Calculated properties

1. reaction SiH3SiH* → SiH3* + SiH* on Si/Ti-terminated C54-TiSi2(131) (axes a < b < c): harmonic transition-state theory on rev-vdW-DF2 (remark: this method missed its lab check on barriers) log10 of the reverse reaction rate per site in s⁻¹ at unit coverages and 300 °C 6.8
2. surface reaction MoI4* + SiCl3* ⟶ MoI3* + SiCl3I* on the Si-terminated Mo3Si(110) slab: harmonic transition-state theory on optB88-vdW//rev-vdW-DF2 (remark: the same calculation in rev-vdW-DF2 missed its lab check on barriers; an adsorbed state has a lower form, perhaps behind a barrier; a lower minimum than the products' lies just after the saddle) log10 of the reverse reaction rate per site in s⁻¹ at unit coverages and 300 °C 11.4
3. *Rh(C2H5)F5 → *Rh(C2H4)F5 + *H on the Al/Rh-terminated RhAl(110) facet: harmonic transition-state theory on RPBE//rev-vdW-DF2 (remark: only an estimate, as no saddle converged; a reactant or product has no intact minimum) log10 of the reverse reaction rate per site in s⁻¹ at unit coverages and 300 °C 1.6
4. *NH3 → *NH2 + *H on Mo(321) predosed with carbon to 9.0 atoms nm⁻², slab cell with a surface area of 1.11 nm²: harmonic transition-state theory on optB88-vdW//rev-vdW-DF2 (remark: the same calculation in rev-vdW-DF2 missed its lab check on clean surfaces' barriers; the surface itself rearranges; the layer rearranges into a higher form than its reference, and a lower one may exist; the search may have missed a lower arrangement of the layer; may include a further rebuilding of the surface) log10 of the reverse reaction rate per site in s⁻¹ at unit coverages and 300 °C -0.1
5. breakdown of SiH2CH3 already adsorbed on ruthenium (0001) into CH3* and SiH2*: harmonic transition-state theory on r2SCAN+rVV10//rev-vdW-DF2 (remark: the same calculation in rev-vdW-DF2 missed its lab check on barriers; the barrier may be far too high, as the path may not begin at the reactant's lowest pose) log10 of the reverse reaction rate per site in s⁻¹ at unit coverages and 300 °C 6.1
6. reaction Ni(CH2CHCH2)(Cp)* → Ni(CH2CHCH2)* + (Cp)* on Ni/Si-terminated NiSi(111) precovered with 13.0 Si per nm², slab cell with a surface area of 1.16 nm²: harmonic transition-state theory on RPBE//rev-vdW-DF2 (remark: DFT didn't follow the whole path) log10 of the reverse reaction rate per site in s⁻¹ at unit coverages and 300 °C -5.7, reactive sticking coefficient at 300 °C (log10) -15.0
7. the reaction CH3CH2CH3* → CH3CH2CH2* + H* on Hf/N-terminated HfN(100): harmonic transition-state theory on RPBE//rev-vdW-DF2 (remark: the program warned about an electronic state) log10 of the reverse reaction rate per site in s⁻¹ at unit coverages and 300 °C -1.7, reactive sticking coefficient at 300 °C (log10) -17.8
8. the reaction SiCl3N(C(CH3)(NCH3))(CH3)* → SiCl2N(C(CH3)(NCH3))(CH3)* + Cl* on Ru/Si-terminated CsCl-type RuSi(110): harmonic transition-state theory on RPBE//rev-vdW-DF2 log10 of the reverse reaction rate per site in s⁻¹ at unit coverages and 300 °C -6.0, reactive sticking coefficient at 300 °C (log10) -25.7
9. the reaction TaI5* + AlH2* → TaI4* + AlH2I* on Al-terminated Al3Ta(110): harmonic transition-state theory on rev-vdW-DF2 (remark: this method missed its lab check on barriers; further bonds break past the saddle) log10 of the reverse reaction rate per site in s⁻¹ at unit coverages and 300 °C -2.7
10. Al(CH3)2I* -> Al(CH3)2* + I* on γ-TiAl(110) with Al termination: harmonic transition-state theory on rev-vdW-DF2 (remark: this method missed its lab check on barriers; no saddle, as the path falls straight to the products; a reactant or product has no intact minimum; further bonds break past the saddle) log10 of the reverse reaction rate per site in s⁻¹ at unit coverages and 300 °C 12.3
11. SiClI* dissociation to SiI* + Cl* on Si-terminated IrSi(011) (cell axes ordered b < a < c): harmonic transition-state theory on optB88-vdW//rev-vdW-DF2 (remark: the same calculation in rev-vdW-DF2 missed its lab check on barriers; an adsorbate has partly split) log10 of the reverse reaction rate per site in s⁻¹ at unit coverages and 300 °C 8.5
12. surface step Co(CO)(ads) → Co(ads) + CO(ads) on CoAl(110) with mixed Al/Co termination: harmonic transition-state theory on RPBE//rev-vdW-DF2 (remark: may include the slab's own magnetism; the program warned about an electronic state) log10 of the reverse reaction rate per site in s⁻¹ at unit coverages and 300 °C 6.6
13. BBB* → B2* + B* on the Si-terminated tetragonal WSi2(112) surface: harmonic transition-state theory on rev-vdW-DF2 (remark: this method missed its lab check on barriers; an adsorbed atom has sunk below the surface; the surface itself rearranges; a lower path, on which other bonds change too, may exist; only an estimate, as no saddle converged) log10 of the reverse reaction rate per site in s⁻¹ at unit coverages and 300 °C 5.8
14. the reaction SiH3SiHSiH3* → SiH3SiH* + SiH3* on Ni-terminated δ-Ni2Si(100) (axes b < a < c): harmonic transition-state theory on r2SCAN+rVV10//rev-vdW-DF2 (remark: the same calculation in rev-vdW-DF2 missed its lab check on barriers; the barrier may be too low, as DFT didn't follow the whole path; only an estimate, as no saddle converged) log10 of the reverse reaction rate per site in s⁻¹ at unit coverages and 300 °C 4.6
15. CH3CHC* dissociation to CH2CHC* and H* on the Mo/N termination of β-Mo2N(001): harmonic transition-state theory on optB88-vdW//rev-vdW-DF2 (remark: the same calculation in rev-vdW-DF2 missed its lab check on barriers; the program warned about an electronic state) log10 of the reverse reaction rate per site in s⁻¹ at unit coverages and 300 °C 5.3
16. hydrogen abstraction from HCOOH* by hfac* yielding HCOO* and Hhfac* on the (111) face of iridium, Hhfac: hexafluoroacetylacetone (enol), hfac: hexafluoroacetylacetonate: harmonic transition-state theory on optB88-vdW//rev-vdW-DF2 (remark: the same calculation in rev-vdW-DF2 missed its lab check on barriers) log10 of the reverse reaction rate per site in s⁻¹ at unit coverages and 300 °C 8.8